We ran HSE06-D3//r²SCAN+rVV10 on AlCl₃ on amorphous SiO₂ with 2.1 trimethylsiloxy (OSiMe3) and 2.1 OH groups per nm² (adsorbed without dissociation, 0.69/nm²) (remark: not checked against measurements; distant slab atoms move, so it may depend on the cell's size; one small patch, and a learned potential made the glass; the surface is metastable, as it has a lower form) and found that its adsorption energy (against half a free Al2Cl6 molecule) is -1.06 eV.
We ran r²SCAN+rVV10 on AlCl₃/Si(111):CH₃, with each top-layer Si bonded to a single CH₃ (adsorbed without dissociation, 0.87/nm²) (remark: not checked against measurements) and found that its adsorption energy (against half a free Al2Cl6 molecule) is 0.11 eV.
When an isolated CO molecule on unsupported graphene with a V10 pore (two fused hexagons removed) terminated by 8 H atoms, one per edge atom is calculated with RPBE-D3(0) on r²SCAN+rVV10 geometries (remark: r2SCAN+rVV10 missed its lab check on the few such cases measured), the adsorption energy (in its physisorption well, negative if bound) is -0.160 eV.
When AlCl₃ adsorbed on GaN(0001) with NH₂ on 3/4 of the top Ga atoms and NH₃ on the remaining 1/4 (adsorbed without dissociation, 0.95/nm²) is calculated with r²SCAN+rVV10 (remark: not checked against measurements; the slab has an unscreened polarization field), the adsorption energy (against half a free Al2Cl6 molecule) is -1.19 eV.
We ran HSE06-D3//r²SCAN+rVV10 on clean alpha-phase Al₂O₃(0001) substrate after AlCl₃ adsorption (adsorbed without dissociation, 0.73/nm²) (remark: not checked against measurements) and found that its adsorption energy (against half a free Al2Cl6 molecule) is -5.16 eV.
When one H2 molecule on free-standing pristine monolayer h-BN is calculated with rev-vdW-DF2 on r²SCAN+rVV10 geometries (remark: r2SCAN+rVV10 missed its lab check on the few such cases measured), the adsorption energy (in its physisorption well, negative if bound) is -0.052 eV.